Computed values

Formula & Symmetry & Functional & Result \\
\hline
Li2 Pb1 S2 Se2 Si1 & #5 & r2SCAN & CBM effective mass 0.50 m_0 \\
C16H18N2O9 & #1 & r²SCAN+rVV10 & stiffness matrix element C11 16.6 GPa; stiffness matrix element C12 11.7 GPa; stiffness matrix element C13 8.7 GPa; stiffness matrix element C22 39.4 GPa; stiffness matrix element C23 13.4 GPa; stiffness matrix element C33 56.5 GPa \\
CsBeP & C2/m & r²SCAN+rVV10 & hole effective mass along b 0.18 m_0; mh at 17° to the (001) plane normal 20 m_0 \\
C1 Mg1 Ru1 Sc2 & #123 & r2SCAN & width of the energy range where the principal components of Re ε differ in sign 0.00 eV; absorptive part ε2 of the interband dielectric function averaged from 800 to 2500 nm 22 \\